| formula | symmetry | system | method | result |
|---|---|---|---|---|
| ordered HfGa0.5Al0.5 | No. 123 | - | r2SCAN | enthalpy of formation -0.41 eV/atom |
| Zr2Fe2GeSi | No. 174 | - | r2SCAN | compression modulus 140 GPa |
| MgSc4HfN6 | No. 12 | neutral vacant N site | r2SCAN | vacancy-induced change in total magnetic moment 0.00 μ_B |
| MgBe3TeSe3 | No. 31 | - | HSE06 | calculated energy gap 3.85 eV |